DFT results

With mBEEF, we obtain for BeHg2Zn2Se5 in I-4m2 a CBM effective mass of 0.10 m_0.

Calculations on LiSrSb in P-6m2 with TASK yield a harmonic mean of the directional hole effective masses of 0.455 m_0.

With r2SCAN, we obtain for NaCa2InBr6 in R3 a direction-averaged optical dielectric constant of 3.262, a static refractive index n(0) averaged over directions of 1.806 and an optical anisotropy Δn (ne − no) of -0.030.

Calculations on NaGaS2 in P-3m1 with WC (remark: without LO-TO splitting) yield a top zone-centre optical mode of 313 cm^-1.

With PET-MAD-S 1.6 (machine-learned potential), we obtain for CsRbN3I in P4212 an aggregate shear-wave velocity VS of 1.557 km/s and a Debye temperature (elastic) of 168.3 K.

Calculations on HfSeH2 in R-3m (biaxially strained by -1% in the (0001) plane) with HSE06+D3 yield a lattice parameter a of 3.421 Å, a c lattice constant of 29.40 Å, a calculated density of 8.675 g/cm³, an avg. NN distance rNN of 2.169 Å, a shortest Se–neighbor distance in the first coordination shell of 2.626 Å and a maximum first-shell bond length around selenium of 2.826 Å.

With LDA, we obtain for La2PdCu in Fm-3m a density of electronic states g(E) within roughly 0.2 eV on either side of the Fermi level of 1.020 states/eV per atom.

Calculations on CsNaHgO2 in I4mm with PBEsol (remark: without LO-TO splitting) yield a top zone-centre optical mode of 632 cm^-1.

Calculations on LaMg2Si2 in I4/mmm with MS2 (remark: doubtful: it includes the strain energy of another functional's geometry) yield a formation enthalpy of -0.45 eV/atom.

With LDA (VWN), we obtain for LaNi3Zn2 in Cmmm a density of electronic states g(E) within roughly 0.2 eV on either side of the Fermi level of 0.641 states/eV per atom.

With PBEsol, we obtain for Sn4PN7 in R3 a formation enthalpy of 0.34 eV/atom.

Calculations on TaMnRu2 in P4/mmm with HSE06 yield a volume per atom of 14.7 Å³ per atom.

With r2SCAN+D3(BJ), we obtain for Sc2BiSbSe4Te2 in Cm a formation enthalpy of -1.07 eV/atom.

Calculations on Bi2InTe3SeCl in Cm with r2SCAN yield a highest phonon frequency at q = 0 for the cell used in the calculation of 181.4 cm^-1.

Calculations on Au2CdSnSeSTe2 in Cm with r2SCAN (remark: without LO-TO splitting) yield a top zone-centre optical mode of 282 cm^-1.

Calculations on ScV5 in Cmmm (using the ScMo5 cell parameters) with HSE06 yield a lowest zone-center optical phonon frequency (negative if imaginary) of -127.0 cm^-1.